CsCl-type ScRh by DFT-r2SCAN => interband imaginary permittivity ε″ at 0.5 eV 90, interband imaginary permittivity ε″ at 0.75 eV 56, interband imaginary permittivity ε″ at 1 eV 38, interband imaginary permittivity ε″ at 1.25 eV 26, interband imaginary permittivity ε″ at 1.5 eV 17, interband imaginary permittivity ε″ at 2 eV 9.9
Co3PdSb12 (R-3) by DFT-r2SCAN => DOS at E_F 0.27 per eV per atom
C12H22Br2MgN10O6 (P-1) by r2SCAN+rVV10 => bulk modulus 17 GPa
CaLa3Pt8 (R3m) by DFT-r2SCAN => bulk modulus 154 GPa